* NiCl2 adsorbed on Ni-terminated δ-Ni2Si(100) (axes b < a < c) precovered with 11.5 H per nm², 1.05 nm² cell: rev-vdW-DF2 d_min(Ni–Si), adsorbate Ni to surface Si 2.39 Å, shortest bond from adsorbate Ni to surface Ni 2.42 Å, d_min(Cl–Ni), adsorbate Cl to surface Ni 2.23 Å, d_max(Ni-Cl) within the adsorbate 2.20 Å
* atomically adsorbed nickel on Cl-covered NiSi2(111) (Si-terminated, initial Cl coverage 5.2 per nm²), 1.15 nm² cell: rev-vdW-DF2 d_min(Ni–Si), adsorbate Ni to surface Si 2.19 Å, shortest bond from adsorbate Ni to surface Ni 2.57 Å